First-principles data

Crystal, Case, Method, Remark, Result
SiCl₂I⁺ formation from gas-phase SiCl₂I₂ (e⁻ + SiCl₂I₂ → SiCl₂I⁺ + I + 2e⁻), -, B2GP-PLYP-D3(BJ)//ωB97X-D3(BJ), not checked against measurements, thermochemical onset at 0 K 10.54 eV
4H-SiC, "Mg-vacancy pair (Mg_Si–v_C), 4H polytype, charge -1, spin 1/2, on the hexagonal site of C and the quasi-cubic site of Si, about Cs symmetry, nucleus: Si with 3 C at 1.88 Å, with the most spin", r2SCAN on HSE06 geometries, -, Voronoi spin population of the atom 0.396 electrons
α-cristobalite SiO2(101) with 4.9 single silanols per nm², "band of the rock of CH2 bonded to C and Si (the lower in wavenumber of 2 such; one mode per cell) at the reacting site after the step O-H* + Si(nPr)(OMe)3 → O-Si(nPr)(OMe)2* + MeOH, 1.6 nm² cell", r2SCAN+rVV10, not checked against measurements; the product may have lower forms, out-of-plane IR intensity per cell 0.3 km/mol
gas-phase reaction cyclo[CH2CH2CH2CH2CH2CH2] → cyclo[CH2CH2CH2CH2CHCH] + H2, -, PBE0-D3(BJ)//ωB97M-V, the same calculation in ωB97M-V missed its lab check on main-group barriers, "transition-state enthalpy relative to reactants at 298 K, one step 489.0 kJ mol⁻¹"
"AlN(10-10), with one F on each top Al and one H on each top N, after adsorbing 2.2 HF per nm²", "removal of one surface atom as AlF3(g), 0.93 nm^2 surface supercell", rev-vdW-DF2//r2SCAN+rVV10, "not checked against measurements; a rebuilt layer, which a real surface needn't reach; an upper bound", "lowest removal energy found among the sites, with any ligands supplied by the surface 4.30 eV"
a parallel bilayer of ZrSe2 on GaSe in AbbA BcA stacking, "sites lettered from the bottom, anions in capitals, strained to a common lattice", LDA, not checked against measurements, valence band edge Ev relative to the vacuum above the top surface -5.689 eV; CBM vs. vacuum (top surface) -5.458 eV
third transition state in the aqueous cleavage of the Si-Sb bond of SiH2(OH)-SbH2 (a cluster model of antimony-doped silicon) by F⁻, "3 further explicit waters, etchant at 1 mol/L, associative path; at this point: H transfer", ωB97M-V/SMD//B3LYP-D4, -, IAO charge on the central Si atom 1.42 e; intrinsic atomic orbital (IAO) charge of the departing antimony -0.23 e
unimolecular decomposition of NbCl₃(g) to NbCl₂(g) and Cl(g), -, ωB97M-V//ωB97X-D3(BJ), not checked against measurements, D_0 4.32 eV